* Si2B7C2P7 (P3m1, #156): r²SCAN+rVV10 ΔEf -0.41 eV/atom
* V2OF8 (C2/c, #15): r²SCAN+U+rVV10 ΔEf -2.71 eV/atom
* La12AuNb3O28 (Pm, #6): HSE06 hybrid DFT ΔEf -3.16 eV/atom
* TiMnOs2 (Fm-3m, #225): r2SCAN meta-GGA ΔEf -0.34 eV/atom
* Ba7Ta6O21 (R-3m, #166): r²SCAN+rVV10 ΔEf -3.34 eV/atom
* Sc6C4O (C2/m): r2SCAN meta-GGA ΔEf -1.14 eV/atom
* Mg2Al2Se5 (P-3m1, #164): r²SCAN+rVV10 ΔEf -1.21 eV/atom
* bismuth oxytelluride (P-3m1, #164): HSE06 hybrid DFT ΔEf -0.71 eV/atom
* TaMoO4 (P-1): HSE06 hybrid DFT ΔEf -2.38 eV/atom
* FeSbO3 (P2_1/c, #14): r²SCAN+U ΔEf -1.52 eV/atom
* Li2Zn6Al15TaO32 (R-3m, #166): r2SCAN meta-GGA ΔEf -2.88 eV/atom
* PbCu2S3 (Cc, #9): HSE06 hybrid DFT ΔEf -0.27 eV/atom
* ZnAl2SiN4 (I-42m, #121): HSE06 hybrid DFT ΔEf -1.18 eV/atom
* Na2ZnSiSe4 (I-42m): r²SCAN+rVV10 ΔEf -0.94 eV/atom
* nickel dinitrate (I4_1/a, #88): r²SCAN+U+rVV10 ΔEf -0.52 eV/atom; vs experimental value: Ni(NO3)2 (phase not stated): formation enthalpy = -99.2 kcal/mol (298 K)
* CdSiP2 (Pca21): r2SCAN meta-GGA ΔEf -0.29 eV/atom; vs experimental value: CdSiP2 (I-42d): formation enthalpy = -108.8 kJ/mol
* Zr7TaNi8As8 (Pm, #6): r2SCAN meta-GGA ΔEf -0.89 eV/atom
* Sr3SnI2 (C2/m, #12): r²SCAN+rVV10 ΔEf -1.34 eV/atom
* CuMn2CrO6 (C2/m, #12): r2SCAN meta-GGA ΔEf -1.85 eV/atom
* Mg3Ge3V2O12 (I2_12_12_1, #24): r²SCAN+U ΔEf -2.44 eV/atom
* TlBiMoO5 (C2/m, #12): r2SCAN meta-GGA ΔEf -1.67 eV/atom
* Co2AlB2 (C2/m, #12): r2SCAN meta-GGA ΔEf -0.28 eV/atom
* strontium monoxide (Pm-3m, #221): r²SCAN+rVV10 ΔEf -2.68 eV/atom; vs experimental value: SrO (Fm-3m): formation enthalpy = -140.5 kcal/mol (298 K)
* AuAlSe2 (C2, #5): r2SCAN meta-GGA ΔEf -0.57 eV/atom